Simulation summary

crystal, symmetry, method, result
AgCl8Na2U, No. 10, r2SCAN+U, hole mass (along [101]) 1.2 m_e; hole mass (along b) 3.5 m_e
Cl8Co2KRb, No. 2, r2SCAN+U+rVV10, hole mass (at 12° from c) 3.0 m_e; hole mass (at 11° from b) 12 m_e
Gd2H4Te, No. 166, r²SCAN, hole mass (in the ab plane) 0.45 m_e; hole mass (along c) 0.94 m_e
Bi2CaInO6, No. 146, r²SCAN, hole mass (in the ab plane) 3.5 m_e; hole mass (along c) 4.3 m_e
MnGa2O4, Imma, r2SCAN+U, hole mass (along b) 1.2 m_e; hole mass (along a) 1.9 m_e
C7H6O2, No. 14, r2SCAN+rVV10, hole mass (at 3° from [101]) 8.6 m_e; hole mass (along [10−1]) 16 m_e
Ag2F4O2Ru, No. 12, r2SCAN+rVV10, hole mass (at 7° from c) 1.3 m_e; hole mass (along b) 3.3 m_e; hole mass (at 7° from the normal to the bc plane) 12 m_e
Ba4LiN7W2, No. 13, r²SCAN, hole mass (along b) 5.9 m_e; hole mass (at 8° from the normal to the bc plane) 6.4 m_e; hole mass (at 8° from c) 17 m_e
AgBBaSe3, No. 12, r2SCAN+rVV10, hole mass (along b) 0.30 m_e; hole mass (at 5° from [101]) 0.90 m_e; hole mass (at 17° from [10−1]) 4.7 m_e
Be5Se2Te3, No. 119, r²SCAN, hole mass (in the ab plane) 0.36 m_e; hole mass (along c) 0.74 m_e
Tl2Sc2ZrSe6, C2/m, r2SCAN+rVV10, hole mass (at 4° from the normal to the ab plane) 0.19 m_e; hole mass (along b) 0.84 m_e; hole mass (at 4° from a) 1.0 m_e
F5RbRu, No. 15, r²SCAN, hole mass (along c) 3.4 m_e
F6GeZr, No. 13, r2SCAN+rVV10, hole mass (at 9° from the normal to the bc plane) 1.7 m_e; hole mass (at 9° from c) 3.9 m_e; hole mass (along b) 4.0 m_e
SrMnN2, P21/c, r²SCAN, hole mass (at 8° from c) 0.57 m_e; hole mass (at 8° from the normal to the bc plane) 4.8 m_e; hole mass (along b) 22 m_e
C16H13Cl2N3S, C2/c, r2SCAN+rVV10, hole mass (at 3° from a) 34 m_e
Na8SnSi6O18, R-3m, r²SCAN, hole mass (in the ab plane) 8.6 m_e; hole mass (along c) 18 m_e
Li4Nb3O16Sb2V3, No. 8, r2SCAN+U, hole mass (along b) 3.5 m_e; hole mass (along a) 39 m_e
CsF5Rb4, No. 12, r²SCAN, hole mass (along b) 8.9 m_e; hole mass (at 21° from the normal to the ab plane) 9.7 m_e; hole mass (at 4° from [10−1]) 20 m_e
CdAlRhO4, P4122, r²SCAN, hole mass (in the ab plane) 16 m_e; hole mass (along c) 9.2 m_e
Cl2O5Ra3Y2, No. 139, r²SCAN, hole mass (in the ab plane) 1.8 m_e
O9PaSr3V2, No. 1, r2SCAN+U, hole mass (at 3° from a) 1.2 m_e; hole mass (at 3° from [01−1]) 9.4 m_e; hole mass (at 21° from [011]) 14 m_e
C22H12S, No. 4, r2SCAN+rVV10, hole mass (along b) 9.2 m_e
AgBiCl6Li2, No. 146, r²SCAN, hole mass (in the ab plane) 4.2 m_e; hole mass (along c) 4.7 m_e
O12TiTl2W3, No. 166, r²SCAN, hole mass (in the ab plane) 3.2 m_e; hole mass (along c) 1.6 m_e